Calculated properties

(1 0 0)-oriented beta-AlGaO$_{3}$ surface in C2/m, no. 12, t$_{film}$ = 11.8 Å | HSE06@PBE | E$_{vac}$ − E$_{VBM}$ 8.18 eV